According to r²SCAN+rVV10, LiPuBr3 (P21/m) has a volume of 29.1 Å³/atom.